DFT results

At the r2SCAN+rVV10 level, amorphous La54Zr39Si7 oxynitride with 45% N (remark: a learned potential made the glass) shows a density of 5.724 g/cm³, a Young's modulus of 90.0 GPa, a mean coordination of the cations of 5.72, a mean bond length of 2.329 Å and a formation energy of -2.67 eV/atom.

According to r2SCAN+rVV10, non-crystalline SnO2–SiO2–MgO (68 mol% SnO2, 22 mol% SiO2, 10 mol% MgO) (remark: a learned potential made the glass) has a density of 5.371 g/cm³, a Young's modulus of 116 GPa, a mean coordination of the cations of 5.36, a mean bond length of 1.995 Å and a formation energy of -2.07 eV/atom.

At the r2SCAN+rVV10 level, non-crystalline Ge40As21Te39 (at.%) (remark: a learned potential made the glass) shows a density of 5.382 g/cm³, a Young's modulus of 31.8 GPa, a mean coordination of 3.05, a mean bond length of 2.614 Å and a formation energy of 0.0778 eV/atom.

According to r2SCAN+rVV10, non-crystalline La0.89Si0.11O0.75N0.54 (remark: a learned potential made the glass) has a density of 6.007 g/cm³, a Young's modulus of 75.0 GPa, a mean coordination of the cations of 5.67, a mean bond length of 2.430 Å and a formation energy of -2.64 eV/atom.

According to r2SCAN, a-Fe42Co28Si6B24 (at.%) (remark: a learned potential made the glass) has a density of 7.386 g/cm³, a mean coordination of 12.0, a mean bond length of 2.419 Å and a formation energy of -0.0401 eV/atom.

At the r2SCAN level, a-Fe74W14B12 (at.%) (remark: a learned potential made the glass) shows a density of 9.727 g/cm³, a mean coordination of 12.4, a mean bond length of 2.561 Å and a formation energy of 0.168 eV/atom.

At the r2SCAN level, a-Fe52Ni24Co12B12 (at.%) (remark: a learned potential made the glass) shows a density of 7.899 g/cm³, a mean coordination of 12.3, a mean bond length of 2.486 Å and a formation energy of 0.0321 eV/atom.

At the r2SCAN+rVV10 level, amorphous In88Si12 oxide (remark: a learned potential made the glass) shows a density of 6.350 g/cm³, a Young's modulus of 96.4 GPa, a mean coordination of the cations of 5.40, a mean bond length of 2.107 Å and a formation energy of -1.94 eV/atom.

According to r2SCAN+rVV10, amorphous Sn66Al21Si13 oxide (remark: a learned potential made the glass) has a density of 5.609 g/cm³, a Young's modulus of 127 GPa, a mean coordination of the cations of 5.48, a mean bond length of 1.982 Å and a formation energy of -2.14 eV/atom.

According to r2SCAN+rVV10, non-crystalline In17Ge22Te61 (at.%) (remark: a learned potential made the glass) has a density of 5.608 g/cm³, a Young's modulus of 25.4 GPa, a mean coordination of 3.07, a mean bond length of 2.790 Å and a formation energy of -0.0980 eV/atom.

At the r2SCAN level, a-Ni36Ir28Al20P16 (at.%) (remark: a learned potential made the glass) shows a density of 10.94 g/cm³, a mean coordination of 11.4, a mean bond length of 2.589 Å and a formation energy of -0.431 eV/atom.

At the r2SCAN+rVV10 level, non-crystalline HfO2–Al2O3–Y2O3 (79.5 mol% HfO2, 10.8 mol% Al2O3, 9.6 mol% Y2O3) (remark: a learned potential made the glass) shows a density of 8.035 g/cm³, a Young's modulus of 148 GPa, a mean coordination of the cations of 6.21, a mean bond length of 2.107 Å and a formation energy of -3.69 eV/atom.

According to r2SCAN+rVV10, non-crystalline La2O3–Nb2O5–ZrO2–Bi2O3 (25 mol% La2O3, 21.9 mol% Nb2O5, 43.8 mol% ZrO2, 9.4 mol% Bi2O3) (remark: a learned potential made the glass) has a density of 5.969 g/cm³, a Young's modulus of 88.6 GPa, a mean coordination of the cations of 6.39, a mean bond length of 2.253 Å and a formation energy of -3.24 eV/atom.

According to r2SCAN+rVV10, non-crystalline La2O3–HfO2 (37.9 mol% La2O3, 62.1 mol% HfO2) (remark: a learned potential made the glass) has a density of 7.566 g/cm³, a Young's modulus of 100 GPa, a mean coordination of the cations of 6.56, a mean bond length of 2.329 Å and a formation energy of -3.75 eV/atom.

At the r2SCAN+rVV10 level, non-crystalline HfO2–Ta2O5–Al2O3 (75.8 mol% HfO2, 20.5 mol% Ta2O5, 3.7 mol% Al2O3) (remark: a learned potential made the glass) shows a density of 8.640 g/cm³, a Young's modulus of 133 GPa, a mean coordination of the cations of 6.09, a mean bond length of 2.055 Å and a formation energy of -3.45 eV/atom.

According to r2SCAN+rVV10, non-crystalline As12Sb19Te38Se31 (at.%) (remark: a learned potential made the glass) has a density of 5.338 g/cm³, a Young's modulus of 18.2 GPa, a mean coordination of 2.49, a mean bond length of 2.693 Å and a formation energy of -0.0196 eV/atom.